Formula & Space group & System & Method & Remark & Result \\
\hline
MoP & P-6m2, No. 187 & silicon at the molybdenum position, rich limits set by the pure elements or spontaneous vacancies, ignoring other compounds & optB86b-vdW on r2SCAN geometries & not checked against measurements & Si impurity formation energy in the Mo-rich limit, referenced to bulk Si 3.77 eV; Si impurity formation energy in the P-rich limit, referenced to bulk Si 2.40 eV \\
RhSi & Pnma, No. 62 & molybdenum at the silicon position & optB86b-vdW on r2SCAN geometries & not checked against measurements & dissolution energy of Mo with elemental bulk Mo and Si as reference states 3.42 eV \\
Pt & Fm-3m & Br trapped at a vacancy, Br next to 12 Pt, including the vacancy's formation, Br taken from Br2 gas & RPBE on rescaled r2SCAN geometries & not checked against measurements; run without spin, though r2SCAN would give the crystal moments & dissolution energy neglecting zero-point vibrations 2.94 eV; dissolution energy with r2SCAN zero-point correction 2.95 eV \\
NiSi & Pnma & interstitial O, most stable site, O taken from O2 gas & r2SCAN+rVV10 on rescaled r2SCAN geometries & not checked against measurements & dissolution energy neglecting zero-point vibrations -0.06 eV; dissolution energy with r2SCAN zero-point correction -0.02 eV \\
AlV2C & P63/mmc, No. 194 & interstitial nickel atom & PBEsol on r2SCAN geometries & not checked against measurements & heat of solution of Ni from bulk nickel 1.43 eV \\
IrSi & Pnma, No. 62 & interstitial indium atom & r2SCAN & not checked against measurements; it pushes an atom of Ir off its site & heat of solution of In from bulk indium 2.78 eV \\
AlTa2C & P63/mmc, No. 194 & beryllium at the aluminum position & optB86b-vdW on r2SCAN geometries & not checked against measurements & dissolution energy of Be with elemental bulk Be and Al as reference states 1.04 eV \\
VSi2 & P6222 & S trapped at a vacancy of Si, S next to 5 V and 7 Si, including the vacancy's formation, S taken from S2 gas, removed Si referred to the pure element & r2SCAN+rVV10 on rescaled r2SCAN geometries & not checked against measurements & dissolution energy neglecting zero-point vibrations 0.03 eV; dissolution energy with r2SCAN zero-point correction 0.06 eV \\
NbN & P-6m2, No. 187 & O bound to the Nb vacancy, O next to 2 Nb and 4 N, including the vacancy's formation, O taken from H2O with release of H2, removed Nb referred to the pure element & RPBE on rescaled r2SCAN geometries & not checked against measurements & dissolution energy neglecting zero-point vibrations 5.18 eV; dissolution energy with r2SCAN zero-point correction 4.99 eV \\
an extra Hf atom in amorphous Ta75Si25 & - & relaxed from the largest voids, mean over sites & PBEsol on r2SCAN geometries & not checked against measurements; a learned potential made the glass & incorporation energy with respect to bulk Hf 1.62 eV \\
WN & Pm-3m, No. 221 & antimony at the nitrogen position, rich limits set by the pure elements or spontaneous vacancies, ignoring other compounds & r2SCAN & not checked against measurements & Sb impurity formation energy in the W-rich limit, referenced to bulk Sb 6.53 eV; Sb impurity formation energy in the N-rich limit, referenced to bulk Sb 7.49 eV \\
Ni2Si & Pnma, No. 62 & tin at the nickel position, the lowest of the inequivalent sites, rich limits set by the pure elements or spontaneous vacancies, ignoring other compounds & r2SCAN & not checked against measurements & Sn impurity formation energy in the Ni-rich limit, referenced to bulk Sn 3.57 eV; Sn impurity formation energy in the Si-rich limit, referenced to bulk Sn 2.78 eV \\